Simulation summary

## B₂Co₂Sc [I4/mmm, #139], (105) surface plane, non-spin-polarized
r2SCAN meta-GGA results
work function: 3.6 eV

## Al₂Fe₃Si₄ [Cmcm, #63], (131) surface plane, non-spin-polarized
r2SCAN meta-GGA results
work function: 4.4 eV

## Al₈Cr₃Te₁₆ [P3̄m1, #164], (0001) surface plane
r²SCAN+rVV10 results
work function: 3.8 eV

## Re2PtC [P63/mmc], (0001) surface
r2SCAN meta-GGA results
work function: 5.9 eV

## La₂Th [P3̄m1, #164], (011̄1) surface plane
r²SCAN+rVV10 results
work function: 3.3 eV

## IrPt₃Si₂ [Pmn2₁, #31], (010) surface plane
r2SCAN meta-GGA results
work function: 5.1 eV

## CN₂Ta₂Ti [P6₃/mmc, #194], (101̄2) surface plane
r2SCAN meta-GGA results
work function: 4.4 eV

## HfLuN₂ [R3̄m, #166], (101̄4) surface plane
r2SCAN meta-GGA results
work function: 1.7 eV

## IrPSi [Pmn2₁, #31], (110) surface plane
r2SCAN meta-GGA results
work function: 5.1 eV

## B2 PdY, (110) surface plane
r2SCAN meta-GGA results
work function: 3.2 eV

## Au₅Cu₂ [C2/c, #15], (101) surface plane
r2SCAN meta-GGA results
work function: 4.8 eV

## OSiZr [Cmcm, #63], (021) surface plane
r2SCAN meta-GGA results
work function: 4.3 eV

## La₂Ni₂Se [R3̄m, #166], (0001) surface plane
r2SCAN meta-GGA results
work function: 4.5 eV

## GeHgSe [P2₁/m, #11], (101̄) surface plane
r²SCAN+rVV10 results
work function: 4.4 eV

## AlPaPt [F4̄3m, #216], (210) surface plane
r2SCAN meta-GGA results
work function: 3.9 eV

## Ta₂Te₃ [C2/m, #12], (001) surface plane
r²SCAN+D4 results
work function: 4.8 eV

## Pt₃W [Pmmn, #59], (101) surface plane
r2SCAN meta-GGA results
work function: 5.4 eV

## EuGe2-type Ge₂Sr, (011̄1) surface plane
r2SCAN meta-GGA results
work function: 3.7 eV

## Cd₂Hf₂N [P3̄m1, #164], (0001) surface plane
r2SCAN meta-GGA results
work function: 4.4 eV

## Ru₂Si₂Th [I4/mmm, #139], (001) surface plane, alternate slab termination
r²SCAN+rVV10 results
work function: 2.4 eV

## AsHf₃N₃ [P3̄1m, #162], (21̄1̄1) surface plane
r2SCAN meta-GGA results
work function: 5.0 eV

## TiWO4 [P21/c], (111) surface
r2SCAN meta-GGA results
work function: 5.1 eV

## Y2RuAl [Fm-3m], (210) surface
r2SCAN meta-GGA results
work function: 3.0 eV

## Y2PdGa [P21/m], (10-2) surface
r2SCAN meta-GGA results
work function: 3.1 eV